Computed values

formula & space group & functional & result \\
\hline
CaIr2Ga3 & Cmcm & r2SCAN meta-GGA & field gradient Vzz (Ir) -20.2 ×10²¹ V/m²; field gradient's asymmetry (Ir) 0.37 \\
Y2Pd3Au2 & C2/m & r2SCAN meta-GGA & field gradient Vzz (Au) -9.75 ×10²¹ V/m²; field gradient's asymmetry (Au) 0.48; quadrupole coupling size (Au) 129 MHz; highest NQR line (Au) 66.9 MHz \\
La5Au2Sn & I4/mcm & r2SCAN meta-GGA & field gradient Vzz (Au) 8.52 ×10²¹ V/m²; field gradient's asymmetry (Au) 0.64; quadrupole coupling size (Au) 113 MHz; highest NQR line (Au) 60.1 MHz \\
ScHgKCl6 & P-31c, no. 163 & r2SCAN+rVV10 & field gradient Vzz (Hg) 2.33 ×10²¹ V/m²; field gradient's asymmetry (Hg) 0.00 \\
GaAuMg2Ba & I4mm, no. 107 & r2SCAN meta-GGA & field gradient Vzz (Au) -14.8 ×10²¹ V/m²; field gradient's asymmetry (Au) 0.00; quadrupole coupling size (Au) 196 MHz; highest NQR line (Au) 97.8 MHz \\
TaFe2Ir & P4/mmm & r2SCAN meta-GGA & field gradient Vzz (Ir) 5.44 ×10²¹ V/m²; field gradient's asymmetry (Ir) 0.00; quadrupole coupling size (Ir) 107 MHz; highest NQR line (Ir) 53.7 MHz \\
Pt2DySi & Pnma, no. 62 & r2SCAN meta-GGA & field gradient Vzz (Pt) -17.3 ×10²¹ V/m²; field gradient's asymmetry (Pt) 0.42; field gradient's asymmetry (Si) 0.32 \\
Au2ScCa2 & P4/mbm, no. 127 & r2SCAN meta-GGA & field gradient Vzz (Au) -7.39 ×10²¹ V/m²; field gradient's asymmetry (Au) 0.24; quadrupole coupling size (Au) 97.7 MHz; highest NQR line (Au) 49.3 MHz \\
InPt2Y5 & I4/mcm, no. 140 & r2SCAN meta-GGA & field gradient Vzz (Pt) -11.2 ×10²¹ V/m²; field gradient's asymmetry (Pt) 0.92 \\
Ga4IrRh2Sr & R-3m, no. 166 & r2SCAN meta-GGA & field gradient Vzz (Ir) -3.91 ×10²¹ V/m²; field gradient's asymmetry (Ir) 0.00; quadrupole coupling size (Ir) 77.2 MHz; highest NQR line (Ir) 38.6 MHz \\
Al3PtY3Si2 & P-62m, no. 189 & r2SCAN meta-GGA & field gradient Vzz (Pt) 0.28 ×10²¹ V/m²; field gradient's asymmetry (Pt) 0.00 \\
Au2Rb6H3Br & C2/m, no. 12 & r2SCAN+rVV10 & field gradient Vzz (Au) 22.0 ×10²¹ V/m²; field gradient's asymmetry (Au) 0.22; quadrupole coupling size (Au) 291 MHz; highest NQR line (Au) 147 MHz \\
GaPtNd & Pnma, no. 62 & r2SCAN meta-GGA & field gradient Vzz (Pt) 27.4 ×10²¹ V/m²; field gradient's asymmetry (Pt) 0.21 \\
AuGe & P6_3/mmc, no. 194 & r2SCAN meta-GGA & field gradient Vzz (Au) -8.29 ×10²¹ V/m²; field gradient's asymmetry (Au) 0.00; quadrupole coupling size (Au) 110 MHz; highest NQR line (Au) 54.9 MHz \\
Hf2Fe3Ir & P63/mmc & r2SCAN meta-GGA & field gradient Vzz (Hf) 3.53 ×10²¹ V/m²; quadrupole coupling size (Hf) 288 MHz; highest NQR line (Hf) 61.7 MHz \\
ZnPtPdMn & I-4m2, no. 119 & r2SCAN meta-GGA & field gradient Vzz (Pt) 12.4 ×10²¹ V/m²; field gradient's asymmetry (Pt) 0.00 \\